Simulation summary

Within r2SCAN, the (10$\bar{2}$) face of Ti$_6$BN$_3$ (P2$_1$/m) is found to have a surface energy σ of 2.28 J/m².

tetragonal GaCsSb2 (No. 136) was studied in r2SCAN+rVV10, where its elastic shear modulus equals 12 GPa and its Young's modulus equals 32 GPa.